Calculated properties

- gaseous ZnCl(dmae), name: chloro(2-dimethylaminoethoxo)zinc: G0W0@ωB97X-D3(BJ)//ωB97X-D3(BJ) vertical ionization energy from occupied level 1 (counted from the HOMO, degenerate levels as one) 9.5 eV
- Ta4N3 (I4/mmm), substitutional Au on the N site, vacancy-ordered rock-salt structure, the lowest of the inequivalent sites: optB86b-vdW on r2SCAN geometries (remark: not checked against measurements) solution energy of Au relative to bulk Au and N2 8.19 eV
- bilayer of SnSSe (S-Sn-Se from the bottom) on GaSe sliding from AbbA BaC to AbbA CbA stacking, sites lettered from the bottom, anions in capitals, strained to a common lattice: LDA (remark: not checked against measurements) peak interlayer shear stress (out of AbbA CbA stacking) 492 MPa
- bond scission N2O* → NO* + N* on Mo(110) bearing 1.1 coadsorbed toluene per nm², 1.75 nm² cell: rev-vdW-DF2 (remark: this method missed its lab check on clean surfaces' barriers; the top lies below the separated reactants or products) reverse reaction barrier with respect to separately adsorbed products 2.58 eV, TS energy vs. gas-phase reactant -2.45 eV